{"formula": "solid Cu(C8H23Si3)(C11H20N2) (C8H23Si3 has SMILES CC[Si-]([Si](C)(C)C)[Si](C)(C)C, C11H20N2 has SMILES CC(C)(C)n1[c-][n+](C(C)(C)C)cc1)", "case": "molecular crystal, space group P-1, Z = 2 in the primitive cell", "xc": "rev-vdW-DF2", "average length of the Cu–C bonds [angstrom]": 1.932, "average length of the Cu–Si bonds [angstrom]": 2.274, "shortest intermolecular d(H···H) [angstrom]": 2.05, "nearest C–H distance between neighboring molecules [angstrom]": 2.68, "nearest Si–H distance between neighboring molecules [angstrom]": 3.20, "nearest Cu–C distance between neighboring molecules [angstrom]": 3.73}